First-principles data

With rev-vdW-DF2, we obtain for the reaction Ru(Me-amd)(CO)2* → Ru(Me-amd)(CO)* + CO* on Ru(10-11) (Me-amd: N,N'-dimethylacetamidinate) (remark: this method missed its lab check) an activation barrier from the adsorbed reactant of 0.39 eV.
With rev-vdW-DF2, we obtain for the reaction cyclo[C(CF3)CHC(CF3)OSiO]* → SiOC(CF3)(CHC(CF3)(O))* on Ir(211) (remark: this method missed its lab check) an activation barrier from the adsorbed reactant of 0.52 eV.
Calculations on the reaction MoOBr* → MoBr* + O* on Mo(321) with optB88-vdW//rev-vdW-DF2 (remark: the same calculation in rev-vdW-DF2 missed its lab check; the barrier may be far too high, as the path may not begin at the reactant's lowest pose) yield an activation barrier from the adsorbed reactant of 0.64 eV.
With rev-vdW-DF2, we obtain for ring opening of adsorbed cyclo[CCCH2CHCCCHCH2] to CCHCH2CCCH2CHC* on Rh(211) (remark: this method missed its lab check) an activation barrier from the adsorbed reactant of 0.92 eV.
Calculations on the surface reaction CH3CH2CH3_ads → CH3CHCH3_ads + H_ads on C54-type TiSi2(131) terminated by both Si and Ti atoms (axis convention a < b < c) with rev-vdW-DF2 (remark: this method missed its lab check) yield an activation barrier from the adsorbed reactant of 0.89 eV and an energy of the transition state relative to the gas-phase reactant of 0.20 eV.
Calculations on the reaction Co(Me-amd)2* → Co(CH3NC(CH3)NCH2)(Me-amd)* + H* on Co/Si-terminated CoSi(100) precovered with 6.4 Cl per nm² (1.56 nm² cell, Me-amd: N,N'-dimethylacetamidinate) with rev-vdW-DF2 (remark: this method missed its lab check on clean surfaces' barriers) yield an activation barrier from the adsorbed reactant of 1.20 eV and an energy of the transition state relative to the gas-phase reactant of -1.36 eV.
With RPBE//rev-vdW-DF2, we obtain for the reaction Cu(acac)* → Cu* + acac* on Cu(111) (acac: acetylacetonate) an activation barrier from the adsorbed reactant of 1.08 eV.